DFT results

DFT-HSE06 predicts that cesium magnesium manganese fluoride (Cs2MgMnF6) in No. 123 has a theoretical band gap of 5.68 eV.

DFT-HSE06 predicts that ScCr2Ga4 intermetallic in No. 139 has a theoretical band gap of 0.00 eV.